crystal	symmetry	system	theory	remark	result	expt.
tetragonal MgCu2SnS4	I-42m	-	DFT-LDA	doubtful: the result may have an error that comes from the set-up or the analysis	theoretical widest gap near the Fermi level 0.224 eV	band gap 1.6 eV
hexagonal Ti4AlGeC2	P-6m2	antimony atom occupying a germanium lattice site (Sb(Ge)), 1 in 4	r2SCAN meta-GGA	-	density of states within about 0.4 eV of the Fermi level 0.385 states/eV per atom	-
SrCF	C2/m	-	SevenNet-0 (machine-learned potential)	-	lowest optical phonon at the zone centre (negative if imaginary) 55.82 cm⁻¹	-
monoclinic Hf2ScRu4In	P2/m	-	PET-OMat-S (machine-learned potential)	-	volume 16.8 Å³ per atom	-
rhombohedral K3Au3As2	R-3m	neutral antisite potassium on the gold sublattice (K(Au)), 32-atom cell, from the pure elements	r2SCAN meta-GGA	-	formation energy 1.04 eV	-
CdAt2	P-3m1	sheet, 2 layers	rev-vdW-DF2	-	cleavage energy 0.22 J/m²	-
tetragonal RbTlClBr	P4/mmm	neutral bromine interstitial (Br(i)), 32-atom cell, from the pure elements	PET-OMAD-S (machine-learned potential)	-	formation energy -0.35 eV	-
hexagonal Y3CuAl5	P-62m	-	r2SCAN meta-GGA	-	density of states within about 0.2 eV of the Fermi level 0.388 states/eV per atom	-
benitoite-type BaSi4O9	-	nickel atom occupying a silicon lattice site (Ni(Si)) (6-fold site), 1 in 8	r2SCAN meta-GGA	-	substitution energy 7.04 eV	-
orthorhombic ordered Zr0.5Ti1.5Ge	Fmm2	-	MACE-MPA-0 (machine-learned potential)	-	bulk modulus 135 GPa	-
cubic ordered Mg0.5Zn0.5La	Fm-3m	neutral magnesium vacancy (V(Mg)), 32-atom cell	MS-B86bl	-	density of states within about 0.4 eV of the Fermi level 1.010 states/eV per atom	-
C11b Ti2Pd	-	indium atom occupying a titanium lattice site (In(Ti)), 1 in 18	DFT (PBEsol)	-	density of states within about 0.4 eV of the Fermi level 0.835 states/eV per atom	-
monoclinic In3Ga3As4Sb2	Pm	neutral arsenic vacancy (V(As)) (site 3 of 4), 24-atom cell	r2SCAN meta-GGA	-	theoretical gap between filled and empty levels 0.000 eV	-
orthorhombic CuGe3As4(010) surface	Pmn2_1	13.3 Å film	r2SCAN meta-GGA	-	surface energy 0.53 J/m²	-
RbO8	P4/mmm	neutral O interstitial, 36-atom cell	rVV10	-	density of states within about 0.4 eV of the Fermi level 0.649 states/eV per atom	-
cubic HfS2(001) surface	Fd-3m	5.1 Å film	r2SCAN meta-GGA	-	electron affinity 4.36 eV	-
tetragonal NbNiSi	P4/nmm	germanium atom occupying a silicon lattice site (Ge(Si)), 1 in 8	r²SCAN+rVV10	-	substitution energy 0.71 eV	-
trigonal Zr6CN	P-31c	boron atom occupying a nitrogen lattice site (B(N)), 1 in 4	PET-MAD-S 1.6 (machine-learned potential)	-	substitution energy 3.39 eV	-
Mg3CdSn2O8	Imm2	-	HSE06 hybrid DFT	-	theoretical widest gap near the Fermi level 3.702 eV; theoretical gap between filled and empty levels 3.702 eV	-
tetragonal RhPt3(100) surface	I4/mmm	9.7 Å film	r2SCAN meta-GGA	-	theoretical band gap 0.00 eV	-
cubic Cu2In	Fd-3m	gallium atom occupying an indium lattice site (Ga(In)), 1 in 8	HSE06 hybrid DFT	doubtful	density of states within about 0.4 eV of the Fermi level 0.234 states/eV per atom	-
FePt3Cu4	P-1	-	HSE06 hybrid DFT	-	density of states within about 0.4 eV of the Fermi level 0.273 states/eV per atom; spin polarisation near the Fermi level -12.34 %; largest spin moment on one atom 3.377 μB	-
Ti3MoRh2	P-3m1	-	PET-OMat-S (machine-learned potential)	-	elastic constant C44 92.72 GPa; Poisson's ratio (Hill average) 0.310; longitudinal speed of sound in a polycrystal 5.990 km/s; transverse speed of sound in a polycrystal 3.141 km/s; elastic Debye temperature 423.1 K	-
monoclinic ordered In0.125Al0.875P0.125As0.875	Cm	neutral antisite indium on the aluminum sublattice (In(Al)) (site 2 of 5), 32-atom cell, from the pure elements	HSE06 hybrid DFT	doubtful: it includes the strain energy of another functional's geometry	formation energy 0.74 eV	-
hexagonal LaRh6Si4	P-6m2	gallium atom occupying a silicon lattice site (Ga(Si)) (8-fold site), 1 in 12	r2SCAN meta-GGA	-	substitution energy 0.66 eV	-
monoclinic AlGa5P2As4	C2/m	-	HSE06 hybrid DFT	doubtful: the cell and its end members may not have kept one structure	energy of mixing from Al3PAs2 and Ga3PAs2 in the Immm structure 5.769 meV/atom	-
YRuRhSn	F-43m	(110) surface, 9.2 Å film	r2SCAN meta-GGA	-	surface energy 1.46 J/m²	-
MnP-type WP	Pnma	Cd substituting for W, 1 in 16	r2SCAN meta-GGA	-	substitution energy 2.42 eV	-
CrPtNi3	C2/m	-	BEEF-vdW	doubtful: it includes the strain energy of another functional's geometry	formation energy -0.02 eV per atom	-
orthorhombic ordered In0.25Al0.75P0.25As0.75	Pmm2	zinc atom occupying an indium lattice site (Zn(In)), 1 in 4	vdW-DF-C09	doubtful	net spin moment of the cell 0.498 μB; largest spin moment on one atom 0.080 μB	-
monoclinic AuHgS	C2/m	-	r2SCAN meta-GGA	-	formation energy -0.18 eV per atom	-
tetragonal BaCa3Pd(100) surface	I4mm	5.7 Å film	HSE06 hybrid DFT	doubtful	electron affinity 2.41 eV	-